Sn2Si2Ge3C [Cm, #8], +3% biaxial strain in (100), no Poisson relaxation by PBE -> density of states within about 0.2 eV of the Fermi level 0.193 states/eV per atom, energy relative to the unstrained cell 18.28 meV/atom, mean in-plane stress, positive in tension 4.117 GPa
fcc elemental iron by PBE -> density of states within about 0.2 eV of the Fermi level 1.084 states/eV per atom, mean Fermi velocity 3.334 10⁵ m/s, spin polarisation near the Fermi level -69.92 %, largest spin moment on one atom 2.670 μB [experiment: ordered moment 0.7 μB (γ, for Fe, neutron diffraction)]